Computed values

Within PBEsol, Co3HZn (R3m) is found to have a site magnetic moment (max.) of 1.54 Bohr magnetons, a μ_0M_s of 0.00 T, a magnitude of the spin polarisation of the Fermi-level density of states of 0.0 % and an E(lowest non-FM order) − E(FM) of -7 meV per magnetic atom.